DFT results

Formula  Symmetry  Functional  Shear modulus (Hill average) [GPa]  Young's modulus (Hill average) [GPa]  Elastic constant C11 [GPa]  Elastic constant C12 [GPa]  Elastic constant C13 [GPa]  Elastic constant C33 [GPa]
trigonal Ca2ZnO3  P-3m1, #164  SevenNet-l3i5 (machine-learned potential)  27.97  77.71  177.6  107.7  69.63  202.3